* interstitial F in amorphous In-Ga-Zn oxide (In:Ga:Zn = 1:2:1), at a site where it rests at charge -1 as a fluoride ion, with F bonded to Ga at 1.94 Å, Ga at 2.03 Å, Fermi level at the conduction band minimum, against ½F2: DFT-HSE06 (remark: a learned potential made the glass; not checked against measurements; one site in one model) defect formation energy E^f[X^q] for q = -1 -3.68 eV
* thermal ALD of Mo on Mo(321) from Mo(CH2CHCH2)Cp(CO)2, then O3, then H2, doses: 10 Pa for 2 s then 100 Pa for 10 s then 100 Pa for 10 s, with 5 s purges: a mean-field microkinetic model on RPBE//rev-vdW-DF2 (worse than guessing on published processes) (remark: this model missed its lab check; every site acts as a step edge in the model; the precursor already loosens a ligand as it lands; the model has no sink for the precursor's carbon, so any that stays limits growth; no sign that the precursor is stable; temperatures at which the model couldn't be solved count as giving no growth; saturation is unsure, as dense layers rebuild the surface; near this end, the outcome rests on a by-product's vapour pressure, which is very unsure; near this end, etching may be this functional's error) upper bound of the ALD temperature window, 50–400 °C scan 325 °C
* NH2/NH-terminated amorphous Si3N4 (4.3 NH2/nm², 4.3 NH/nm²), (cyclopentadienyl)tris(dimethylamido)hafnium adsorbed on a full inhibitor layer of CF3COOH (bound by CF3COOH + NH2* → C2O2F3* + NH3; 3.4 per nm²), less one molecule per cell,, lateral cell area: 1.16 nm²: r²SCAN+rVV10 (remark: one patch of a glass that a learned potential made; the slab has a lower form) shortest distance from the molecule's C to the surface's H 2.19 Å, z(Hf, precursor) − z(top heavy atom, undisturbed layer) 0.2 Å, total Bader charge of the adsorbed molecule 0.07 e
* wurtzite AlN [P63mc, hexagonal], Tc(Al), most stable configuration of each charge state: DD-r²SCAN (remark: not checked against measurements) P_min (q = +2, EF at VBM), lowest principal value of the elastic dipole tensor Pij (P > 0 for expansion) 1.1 eV, elastic dipole tensor, middle principal component, q = +2, EF at VBM, positive if the defect expands the lattice 1.1 eV, largest principal value of the elastic dipole tensor in charge state +2 with the Fermi level at the VBM (positive for lattice expansion) 14.6 eV
* isolated neutral W–Hg atom pair, spin-polarized (unrestricted), lowest state found: scalar-relativistic LDA (remark: unlike r2SCAN's) 2M_S at R = 0.8 Å 2, 2M_S at R = 2 Å 4
* Si(100)-(2×1) surface made up of H–Si–Si–NH2 dimers with all NH2 groups on one side of the row, gain peak (mostly the Si-H stretch of SiH bonded to three Si) in the infrared difference spectrum (after less before, reacting groups only, field normal to the surface, 20 cm-1 line width) of the step N-H* + SiMe3(NMe2) → N-SiMe3* + HNMe2, lateral cell size 1.2 nm²: r²SCAN+rVV10 (remark: not checked against measurements; this method's intensities are noisy on Si and Ge, and weak ones by twofold or more; the product may have lower forms) IR intensity gained per cell (single-line equivalent at equal height) 16 km/mol
* bare CoSi2(111), ending in a Si-Co-Si trilayer, Cl atom (in BCl2; bonded to B) of reacted BCl3 (split into BCl2 (on Co and Si) and Cl (on Co and Si)), coverage 0.91 per nm²: r²SCAN ΔSCF on r²SCAN+rVV10 geometries (remark: its lab check passed, but had no case like this; other products may be lower) Cl 2p3/2 XPS peak position on a Fermi-referenced binding-energy scale calibrated with one measured line 198.99 eV
* bare Ru(0001), RuO4 adsorbed on a full inhibitor layer of thiophene (bound by thiophene → C4H4S*; 2.5 per nm²), 1.57 nm² cell, gas at 10 Pa: transition-state theory on optB88-vdW//r²SCAN+rVV10 (remark: not checked against measurements; with estimated vibrations) lg θeq for molecular adsorption at 250 °C, with no reactions considered 0.0
* scandium-doped tetragonal Hf0.5Zr0.5O2 (space group P42/nmc) with Sc on 6.25% of its cation sites and compensating vacancies on 1.56% of its O sites, polar-phase (111) in-plane lattice, ε∥ = -3%, this phase in its lowest-energy epitaxial orientation, single quasirandom Hf15Zr15Sc2O63 supercell: r²SCAN+rVV10 (remark: the tetragonal cell is distorted, and is tetragonal only on average) mean atomic charge of Sc from Bader analysis 2.13 e, mean atomic charge of Hf from Bader analysis 2.72 e, mean atomic charge of Zr from Bader analysis 2.68 e, mean atomic charge of O from Bader analysis -1.35 e
* amorphous SiO2 with one OH group to six Si (modelled as Si36O75H6), reaction Si-OH + HF → Si-F + H2O of one molecule with one Si-OH bond, at one 1.62 Å bond picked for a low transition state, with the attacked Si bonded to 4 O, and the leaving O to 1 H and 1 Si at an angle of 118° to the bond, with the molecule beside it, before it reacts: r²SCAN+rVV10 (remark: the glass is a bond-switching model) partial charge of the attacked silicon from Bader analysis 3.25 e, leaving O Bader charge -1.46 e, QTAIM charge of the molecule's F atom -0.80 e, Bader charge on the transferred H atom 0.75 e
* low-density non-crystalline InGaZnO4 (mass density 5.53 g/cm³), Zn atom (neighbours O at 1.90, 1.94 and 2.23 Å; H at 1.60 Å; nearest metal Zn at 2.84 Å; 1.6 Å from the defect) at interstitial H (charge -1; as H on metal; nearest metals Zn at 1.6 Å, Zn at 2.0 Å, Zn at 2.6 Å, Ga at 3.1 Å and Ga at 3.2 Å): r²SCAN ΔSCF (remark: not checked against measurements; a learned potential made the glass; usually not the lowest form at this charge; without the cell's charged background, about 0.2 eV higher per unit of positive charge) Zn 2p chemical shift in binding energy, referenced to the average of all Zn sites in the defect-free film -0.33 eV
* (Y, Nb) co-doped monoclinic HfO2 (P21/c) with 3.12% Y and 3.12% Nb on the cation sites, zero pressure, one Hf30YNbO64 SQS: r²SCAN+rVV10 (remark: not checked against measurements) Hill-averaged bulk modulus 185 GPa, isotropic aggregate shear modulus, (GV + GR)/2 102 GPa
* Pt [Fm-3m], Pd on Pt's site: DFT-PBEsol (remark: this method missed its lab check) formation energy change ΔE_form for a -1.5% hydrostatic change in cell volume -18 meV, formation energy change ΔE_form for a +1.5% hydrostatic change in cell volume 16 meV, formation energy relative to the unstrained crystal at -2% biaxial strain in the (111) plane -20 meV, formation energy relative to the unstrained crystal at +2% biaxial strain in the (111) plane 16 meV, change in defect formation energy at -1% strain under uniaxial stress along [100] -2 meV, change in defect formation energy at +1% strain under uniaxial stress along [100] 2 meV
* the second intermediate in the aqueous oxidation of the Ge-Si bond of Ge(SiH3)F2-SiH3 (a cluster model of SiGe) by HO2⁻, 3 further explicit waters, etchant at 1 mol/L, multistep oxidation; at this point: with the bond broken and nothing in its place: ωB97M-V/SMD//B3LYP-D4 intrinsic atomic orbital (IAO) charge on the Ge center 0.52 e, partial charge on the leaving silicon from intrinsic atomic orbital analysis 1.00 e
* 4H-CSi, H(i)-C(Si) pair, 4H polytype, charge -1, Cs symmetry, local vibrational mode: the highest of 3, mainly a stretch of C-H: PBEsol at r²SCAN's lattice (remark: rough, as the stretch pulls hard on its neighbours) harmonic frequency 2205 cm-1
* the reaction TaCl2* + H* → TaCl* + HCl* on Si-terminated TaSi2(10-12): harmonic transition-state theory on optB88-vdW//rev-vdW-DF2 (remark: the same calculation in rev-vdW-DF2 missed its lab check on barriers) log10 of the forward reaction rate per site in s⁻¹ at unit coverages and 200 °C -2.5, log10 of the forward reaction rate per site in s⁻¹ at unit coverages and 300 °C 0.3, log10 of the forward reaction rate per site in s⁻¹ at unit coverages and 400 °C 2.3, log10 of the site-normalized backward rate constant in s⁻¹ at unit coverages, 300 °C 10.3